{"formula": "Fr2AgSbBr2Cl4", "sg": "I4/mmm, #139", "xc": "PET-MAD-S 1.6 (machine-learned potential)", "remark": "without LO-TO splitting", "highest phonon wavenumber at q = 0 (without LO–TO splitting) [cm-1]": 244}
{"formula": "PdAl2", "sg": "P-62m, #189", "xc": "r2SCAN meta-GGA", "atomic volume [Å³/atom]": 15}
{"formula": "ScAgTe2", "sg": "P-421m, #113", "xc": "r2SCAN meta-GGA", "second-order elastic constant C33 [GPa]": 69.86, "second-order elastic constant C44 [GPa]": 29.82, "Poisson's ratio from the Hill-averaged bulk and shear moduli": 0.302, "polycrystalline P-wave velocity [km s⁻¹]": 3.622, "S-wave velocity of the polycrystalline material [km s⁻¹]": 1.928, "ΘD (elastic) [K]": 213.9}
{"formula": "Y2CN2O2", "sg": "P-3m1", "xc": "PET-MAD-S 1.6 (machine-learned potential)", "average lattice thermal conductivity at 300 K [W m⁻¹ K⁻¹]": 9.666, "κL (⊥ c, 300 K) [W m⁻¹ K⁻¹]": 10.96, "lattice thermal conductivity κL along c at 300 K [W m⁻¹ K⁻¹]": 7.082, "isotropic average of the lattice thermal conductivity tensor at 300 K in the absence of isotopic disorder [W m⁻¹ K⁻¹]": 9.670}
{"formula": "Ca3PI3", "sg": "Pm, #6", "case": "using the Cd3PI3 cell parameters", "xc": "B1WC", "calculated direct gap Eg,dir [eV]": 1.966}
{"formula": "W5VN6", "sg": "P-6m2, #187", "xc": "MACE-MPA-0 (machine-learned potential)", "ΔHf [eV atom⁻¹]": -0.4}
{"formula": "RuPt2Zn", "sg": "P4/mmm, #123", "xc": "optB88-vdW", "lowest ω_opt(Γ) (< 0 if imaginary) [cm-1]": 95.03}
{"formula": "TaNiCuAl", "sg": "F-43m, #216", "xc": "HSE06 hybrid DFT", "lowest ω_opt(Γ) (< 0 if imaginary) [cm-1]": 147.4}
{"formula": "Ga2TaAsO8", "sg": "Cmmm, #65", "xc": "r2SCAN meta-GGA", "atomic volume [Å³/atom]": 10}
{"formula": "Ta2Nb", "sg": "P4/nmm, #129", "xc": "GAM", "second-order elastic constant C33 [GPa]": 260.5, "second-order elastic constant C44 [GPa]": 92.65, "Poisson's ratio from the Hill-averaged bulk and shear moduli": 0.326, "polycrystalline P-wave velocity [km s⁻¹]": 4.585, "S-wave velocity of the polycrystalline material [km s⁻¹]": 2.332, "ΘD (elastic) [K]": 295.3}
{"formula": "SrScCuTe3", "sg": "Cmcm, #63", "xc": "DFT-LDA", "ΔHf [eV atom⁻¹]": -1.1}
{"formula": "Na2LaScSeS3", "sg": "Pm, #6", "case": "using the Na2YScSeS3 cell parameters", "xc": "DFT (PBEsol)", "εs": 16}
{"formula": "Ag5Al", "sg": "P4/mmm", "case": "at 3 GPa", "xc": "r2SCAN+SOC", "calculated Eg [eV]": 0.0}
{"formula": "Ge5C3", "sg": "Cm, #8", "case": "+1% equibiaxial strain in (001)", "xc": "DFT (PBEsol)", "lowest ω_opt(Γ) (< 0 if imaginary) [cm-1]": 75.99}
{"formula": "In2Ga2N3Sb", "sg": "R3m, #160", "xc": "DFT (PBEsol)", "remark": "without LO-TO splitting", "highest phonon wavenumber at q = 0 (without LO–TO splitting) [cm-1]": 603}
{"formula": "IrPdO2", "sg": "R-3m, #166", "xc": "HISS+SOC", "calculated Eg [eV]": 0.0}
{"formula": "RuPt2", "sg": "P-3m1, #164", "xc": "r2SCAN meta-GGA", "resistivity–mean free path product in the basal plane [10⁻¹⁶ Ω m²]": 4.575, "c-axis resistivity–mean free path product [10⁻¹⁶ Ω m²]": 6.634}
{"formula": "Ta2Ru2IrCo3", "sg": "C2/m, #12", "xc": "PET-OMat-S (machine-learned potential)", "atomic volume [Å³/atom]": 14}
{"formula": "CoPdAg2In", "sg": "P3m1", "case": "+0.8% biaxial strain in the (0001) plane", "xc": "r2SCAN+rVV10", "DOS within ~0.2 eV of EF [states/eV per atom]": 0.494, "DOS spin polarization near EF [%]": -25.95, "largest atomic spin magnetic moment [μB]": 2.094, "strain energy Es [meV/atom]": 1.249, "average of the two in-plane principal stresses (tension taken as positive) [GPa]": 1.369}
{"formula": "Al4AsSb3", "sg": "P-4m2, #115", "case": "under uniaxial strain of +2% in the [100] direction, other dimensions fixed", "xc": "DFT (PBEsol)", "strain energy Es [meV/atom]": 3.421, "applied uniaxial stress (σ > 0 for tension) [GPa]": 1.999}
{"formula": "In4Al4NAs7", "sg": "R3m, #160", "case": "P = 3 GPa", "xc": "GAM", "atomic volume [Å³/atom]": 24}
{"formula": "Hg3SeTe2", "sg": "I-4m2, #119", "case": "-2.25% [100] uniaxial strain", "xc": "PET-OMAD-S (machine-learned potential)", "strain energy Es [meV/atom]": 1.925, "applied uniaxial stress (σ > 0 for tension) [GPa]": -0.833}
{"formula": "ZnSiN2", "sg": "R3m, #160", "xc": "DFT (PBEsol)", "atomic volume [Å³/atom]": 10}
{"formula": "V4CuRe3As4", "sg": "I4mm, #107", "xc": "PET-MAD-S 1.6 (machine-learned potential)", "remark": "doubtful: the cell and its end members may not have kept one structure", "formation energy referenced to the P4/nmm phases of VCuAs and VReAs [meV/atom]": 15.63}
{"formula": "HfVZn", "sg": "P4/nmm, #129", "xc": "r2SCAN meta-GGA", "calculated Eg [eV]": 0.0}
{"formula": "TiNiSi4", "sg": "R-3m, #166", "case": "+1.5% [11-20] uniaxial strain", "xc": "MN12-L", "DOS within ~0.2 eV of EF [states/eV per atom]": 0.307}
{"formula": "Ba4Y3LuO10", "sg": "Cm, #8", "case": "(010) biaxial strain, ε∥ = -3%, ε⊥ = 0", "xc": "DFT (PBEsol)", "calculated direct gap Eg,dir [eV]": 2.664}
{"formula": "Ca2CdTeO6", "sg": "R3, #146", "xc": "HSE06+BSE", "refractive index at 589 nm including excitonic effects": 2.011}
{"formula": "Hf2C", "sg": "P42/mnm, #136", "xc": "r2SCAN meta-GGA", "mass per unit volume [g/cm^3]": 12.50, "average nearest-neighbor distance ⟨dNN⟩ [Å]": 2.275, "length of lattice vector a [Å]": 5.405, "c-axis lattice parameter [Å]": 3.354, "average distance from the Hf site to its 3 nearest neighbors [Å]": 2.280}
{"formula": "ScAlN2", "sg": "P4/mmm, #123", "xc": "DD-r2SCANH", "calculated direct gap Eg,dir [eV]": 1.809}
{"formula": "Na3Cl2Br", "sg": "P-3m1, #164", "xc": "SevenNet-0+D3(BJ) (machine-learned potential)", "ΔHf [eV atom⁻¹]": -1.9}
{"formula": "TaSi", "sg": "I41md, #109", "xc": "HSE06 hybrid DFT", "lowest ω_opt(Γ) (< 0 if imaginary) [cm-1]": 97.99}